Simulation summary

surface reaction SiClF* → SiF* + Cl* on the Si-terminated PtSi(011) surface (axes b < a < c) | r2SCAN+rVV10//rev-vdW-DF2 (remark: not checked against measurements) | reaction energy (each species adsorbed separately): -0.48 eV
Sc-doped layered hexagonal GaN (8.33% of cation sites, layers held flat), clamped to the wurtzite phase's (0001) plane at +2% biaxial strain, one quasi-random Ga44Sc4N48 cell | r2SCAN+rVV10 | volume per cation site: 22.30 Å³ | c/a ratio: 1.474 | mean in-plane stress (positive if tensile): -9.2 GPa
Cl⁻ formation from gaseous SiCl2(SH) by electron-induced ion-pair dissociation, leaving SiCl(SH)⁺ | ωB97M-V//ωB97X-D3(BJ) (remark: not checked against measurements) | thermochemical threshold energy at 0 K: 8.22 eV
gas-phase dissociative electron attachment e⁻ + InMe2(NH3) → InMe(NH3)⁻ (as loosely held pieces) + CH3 | PBE0-D3(BJ)//ωB97X-D3(BJ) (remark: not checked against measurements) | thermochemical threshold energy at 0 K: 1.24 eV
CHCHCHCCCHO* dissociation into CHCCCHO* and C2H2* on Mo(110) | rev-vdW-DF2 | C-C distance in the transition state (breaking bond): 1.92 Å | magnitude of the transition state's imaginary frequency (rigid slab): 226 cm-1 | net Bader charge on the adsorbate in the transition state: -2.95 e | zero-point correction to the forward barrier: -0.09 eV
EtSH adsorbed on amorphous Si3N4 with 4.3 NH2 and 4.3 NH per nm², coverage 0.86 per nm², intact | HSE06-D3//r2SCAN+rVV10 (remark: not checked against measurements; one small patch, and a learned potential made the glass; the surface is metastable, as it has a lower form) | adsorption energy (negative if bound): -0.76 eV
rutile germanium dioxide, Hf_Ge | DD-RSH-CAM (remark: a further charge may be stable) | highest stable charge: 2 e | lowest stable charge: 0.00 e
the gas-phase reaction CH3NH2 → CH2NH + H2 | rev-vdW-DF2//PBE0-D3(BJ) (remark: not checked against measurements) | reaction enthalpy at 298 K: 102.0 kJ/mol
pristine RuAl (110) facet, surface Ru atom (bonded to 6 Al and 4 Ru, and to Br of the adsorbate; 0.1 Å above the adsorbate-free surface's top heavy atom; one of 4 alike) beside reacted Br2 (split into 2 × Br (on Ru)), coverage 1.00 per nm² | RPBE ΔSCF on r2SCAN+rVV10 geometries (remark: its lab check passed, but had no case like this; its calibration, in a metal, may not carry over; other products may be lower) | core-level Ru 3d5/2 binding energy (from the Fermi level, calibrated to one measured line): 278.77 eV
4H-silicon carbide (space group P63mc), nearest-neighbor C_Si–V_Si pair, 4H polytype, charge -2, spin 1, on the hexagonal site of Si and the quasi-cubic site of Si, about C1 symmetry, nucleus: C with 4 Si at 1.87 to 1.90 Å, 2.92 Å from the atom with the most spin, mean of 2 alike | PBEsol on HSE06 geometries | isotropic ¹³C hyperfine coupling a: 10.0 MHz | axial ¹³C hyperfine coupling b (A∥ = a + 2b): 1.84 MHz | net spin on the atom (in its Voronoi cell): 0.035 electrons
GeAsSe (space group Pnna), interstitial Si | HSE (remark: a lower state may be missing; the guest may have taken a host atom's site; this method missed its lab check) | transition level above valence band (+1/0): 1.09 eV | transition level below conduction band (+1/0): 1.22 eV
the second transition state in the aqueous cleavage of the Si-O bond of Si(OH)3-OSi(OH)3 (a cluster model of SiO2) by H2F3⁻, 3 further explicit waters, etchant at 1 mol/L, associative path; at this point: Si-O breaks and H transfer | B3LYP-D4/C-PCM | Si-O distance (bond to the leaving group): 1.948 Å | magnitude of the imaginary frequency: 442 cm-1
gaseous tris(acetylacetonato)indium (In(acac)3), O atom (bonded to C and In; one of 6 alike), isolated molecule | r2SCAN ΔSCF on r2SCAN+rVV10 geometries (remark: its lab check passed, but lacked some of these elements) | core-level O 1s binding energy (from the vacuum level, calibrated to one measured line): 536.78 eV | core-level O 1s binding-energy shift (relative to O bonded to 2 H in gaseous H2O): -3.12 eV | initial-state part of the O 1s shift (relative to O bonded to 2 H in gaseous H2O): -0.42 eV | final-state (screening) part of the O 1s shift (relative to O bonded to 2 H in gaseous H2O): -2.70 eV
an isolated pair of neutral Li and Ne atoms, lowest electronic state found, classical scattering by the repulsive part of the potential, by centre-of-mass energy | scalar-relativistic r2SCAN (remark: not checked against measurements) | momentum-transfer cross section (at 100 eV): 1.17 Å² | momentum-transfer cross section (at 300 eV): 0.467 Å² | momentum-transfer cross section (at 1000 eV): 0.150 Å² | momentum-transfer cross section (at 3000 eV): 0.0455 Å²
first transition state in the aqueous cleavage of the Ge-Te bond of GeH2(OH)-TeGeH3 (a cluster model of GeTe) by acid hydrolysis with H3O⁺, 3 further explicit waters, etchant at 1 mol/L, direct path with no adduct; at this point: 3 H transfers | ωB97M-V/SMD//B3LYP-D4 | Ge-Te Wiberg bond order (bond to the leaving group): 0.89 | intrinsic atomic orbital charge on the central Ge: 0.81 e | intrinsic atomic orbital charge on the leaving Te: 0.24 e
gaseous ZrBr | ωB97M-V//PBE0-D3(BJ) (remark: spin-orbit coupling is treated only roughly; a ground state's spin is unsure) | ground-state spin multiplicity: 4